SnFe3Ge (R-3m), (10-11) face, 12.7 Å film | PET-OMat-S (machine-learned potential) | surface energy 1.10 J/m2
AlCr (P4/nmm), (001) face, 11.6 Å film | r2SCAN meta-GGA | surface energy 1.26 J/m2
SnHg3Se4 (Pmn21), (010) surface, 15.0 Å film | HSE06 hybrid DFT | surface energy 0.05 J/m2
Ga4CuNi2Y (R-3m), (10-10) face, 4.7 Å film | SevenNet-l3i5 (machine-learned potential) (remark: doubtful: the cells may differ in a second way, such as a distortion that only some of them made, so their differences needn't come from the stated change) | surface energy 0.96 J/m2
CuPt3 (R-3m), (10-10) face, 5.5 Å film | DFT (PBEsol) | surface energy 2.18 J/m2
Ag2CaBa2S4 (C2/m), (010) face, 4.0 Å film | r2SCAN meta-GGA | surface energy 0.51 J/m2
Ni2ScLaSi2 (P-3m1), (11-20) face, 6.2 Å film | r²SCAN+rVV10 | surface energy 1.90 J/m2
NbTi (Pm-3m), (110) face, 9.1 Å film | MACE-MPA-0 (machine-learned potential) | surface energy 1.64 J/m2
ZnSrO2 (Pnma), (100) face, 5.8 Å film | HSE06 hybrid DFT (remark: doubtful: the cells may differ in a second way, such as a distortion that only some of them made, so their differences needn't come from the stated change) | surface energy 0.98 J/m2
Zn5Ir2La5 (C2/m), (100) face, 11.5 Å film | HSE06 hybrid DFT (remark: doubtful: it includes the strain energy of another functional's geometry) | surface energy 0.90 J/m2
Ge2STe (P2_1/m), (100) face, 17.3 Å film | MACE-MPA-0 (machine-learned potential) (remark: doubtful: the cells may differ in a second way, such as a distortion that only some of them made, so their differences needn't come from the stated change) | surface energy 0.04 J/m2
Zn2LaBaSi2 (P-3m1), (11-20) face, 8.5 Å film | DFT (PBEsol) | surface energy 1.13 J/m2
IrIn2O6 (Pnnm), (001) surface, 13.1 Å film | r2SCAN meta-GGA | surface energy 1.52 J/m2
Mg2Au3Bi (P4/mmm), (101) surface, 9.5 Å film | DFT (PBEsol) | surface energy 1.00 J/m2
CaH2PbO2Br2 (Cm), (010) face, 9.7 Å film | r2SCAN meta-GGA | surface energy 0.45 J/m2
Ga5NiIr6 (Immm), (001) face, 6.4 Å film | DFT (PBEsol) | surface energy 1.63 J/m2